Simulation summary

Q: What does PET-MAD-S 1.6+D3(BJ) (machine-learned potential) give for rubidium hydroxide (space group Cmcm, No. 63) ([010], [001] shear strain component = +1.5%)?
A: The energy relative to the unstrained cell is 0.039 meV/atom and the shear stress is 0.058 GPa.

Task: estimate the vdW-DF-cx result for Mg2Zn3O5 (space group R3m, No. 160) (-3% [0001] uniaxial strain).
Answer: hole mass (harmonic mean over directions) 0.799 m_e

Q: What does HSE06 give for Al2TeSe (space group R3m, No. 160)?
A: The computed smallest direct gap is 1.885 eV.

Q: What does SevenNet-0 (machine-learned potential) give for SnGeSi6 (space group P-42m)?
A: The volume is 22 Å³/atom.

Q: What does PET-MAD-S 1.6 (machine-learned potential) give for heazlewoodite (trinickel disulfide) ((11-20)-plane biaxial strain: +3.6%, cell clamped out of plane)?
A: The energy relative to the unstrained cell is 28.76 meV/atom and the mean in-plane stress, positive in tension is 8.901 GPa.

Q: What does LDA (VWN) give for HgZn3S4 (space group P3m1, No. 156)?
A: The computed smallest direct gap is 0.654 eV.

Task: estimate the PBEsol result for alpha-diplatinum silicide (remark: without LO-TO splitting).
Answer: highest zone-center phonon 344 cm-1

Q: What does optB88-vdW give for TaNb4P5 (space group C2/m, No. 12)?
A: The volume is 17 Å³/atom.

Task: estimate the LDA result for zinc-blende GaSb (space group F-43m) (+3% uniaxial strain along [111]).
Answer: energy relative to the unstrained cell 7.401 meV/atom and uniaxial stress, positive in tension 2.837 GPa

Q: What does rev-vdW-DF2 give for ScAlN2 (space group R-3m, No. 166)?
A: The formation energy is -1.8 eV/atom.

Task: estimate the PBE result for Sn4GePb3 (space group Pm, No. 6).
Answer: formation energy 0.2 eV/atom

Q: What does SCAN give for lithium orthogermanate (space group P-1, No. 2)?
A: The computed smallest direct gap is 4.743 eV.

Task: estimate the PET-OMAD-S (machine-learned potential) result for RhPt (space group R-3m) (+3.6% shear strain between [1-100] and [11-20]) (remark: without LO-TO splitting).
Answer: highest zone-center phonon 225 cm-1

Task: estimate the SevenNet-0 (machine-learned potential) result for AgCu2Ni (space group F-43m).
Answer: formation energy 0.2 eV/atom

Q: What does PBEsol give for potassium tetrabromopalladate (space group P4/mmm, No. 123) (remark: without LO-TO splitting)?
A: The highest zone-center phonon is 258 cm-1.
When K2PdBr4 (P4/mmm) is measured, the highest zone-centre phonon is 260 cm⁻¹ (vibrational spectroscopy).

Q: What does PBEsol give for AlBNSb (space group R3m, No. 160)?
A: The density of states within about 0.2 eV of the Fermi level is 0.161 states/eV per atom and the mean Fermi velocity is 5.357 10⁵ m/s.

Task: estimate the optB88-vdW result for WMoS2Te2 (space group P3m1, No. 156).
Answer: volume 23 Å³/atom

Task: estimate the BLYP result for Ga2PSb (space group P3m1, No. 156).
Answer: volume 27 Å³/atom

Task: estimate the PBE result for NiAg3In8 (space group C2) (+0.5% uniaxial strain along [001]) (remark: doubtful).
Answer: density of states within about 0.4 eV of the Fermi level 0.376 states/eV per atom

Task: estimate the LDA result for HfNbC2 (space group P4/mmm) (+4.5% biaxial strain in the (001) plane, other dimensions held).
Answer: density of states within about 0.2 eV of the Fermi level 0.317 states/eV per atom and mean Fermi velocity 6.802 10⁵ m/s

Task: estimate the optB86b-vdW result for MgScSe2I (space group I-4m2) (at 6 GPa).
Answer: computed smallest direct gap 1.725 eV

Task: estimate the PBE result for Sn2GeSi3N8 (space group Pm, No. 6) (-3.6% [001] uniaxial strain).
Answer: lattice constant a 8.155 Å, lattice constant b 3.122 Å, lattice constant c 7.880 Å, density 4.714 g/cm³, mean distance to the nearest neighbour 1.800 Å and shortest distance from Sn to its first shell of neighbours 1.996 Å

Q: What does PBE give for TaSiCSn (space group Pmm2, No. 25)?
A: The density of states within about 0.2 eV of the Fermi level is 0.540 states/eV per atom and the mean Fermi velocity is 3.782 10⁵ m/s.

Q: What does MACE-MPA-0 (machine-learned potential) give for an ultrathin sheet of hafnium disulphide (uniaxially strained in-plane by +3%, normal to a shortest lattice vector, remaining dimensions unchanged) (remark: without LO-TO splitting)?
A: The highest zone-center phonon is 315 cm-1.

Q: What does PW91 give for NbBi (space group I41md, No. 109) (-1.6% biaxial strain parallel to (001))?
A: The energy relative to the unstrained cell is 5.689 meV/atom and the mean in-plane stress, positive in tension is -2.141 GPa.

Q: What does PBEsol give for BaHg2Si2Se7 (space group Pc, No. 7) (+2% biaxial strain parallel to (001))?
A: The electron effective mass is 0.31 m_e.

Q: What does PBE give for BiMn2InO6 (space group R3, No. 146)?
A: The formation energy is -1.5 eV/atom.

Q: What does LDA give for AgAlSSe (space group R3m, No. 160) (remark: without LO-TO splitting)?
A: The highest zone-center phonon is 519 cm-1.

Task: estimate the PBEsol result for Cd4HgS5 (space group Imm2, No. 44) (+3% biaxial strain parallel to (001)).
Answer: longest distance from S to its first shell of neighbours 2.557 Å and strain normal to the (001) plane -4.624 %

Q: What does LDA give for NaZrS2 (space group R3m, No. 160)?
A: The formation energy is -1.8 eV/atom.

Task: estimate the GLLB-SC result for spinel CdIn2O4 (space group Fd-3m) (-3% biaxial strain in the (110) plane).
Answer: computed smallest direct gap 2.654 eV

Task: estimate the PBE result for Zr2Si3C5 (space group R3m, No. 160).
Answer: electron effective mass 0.45 m_e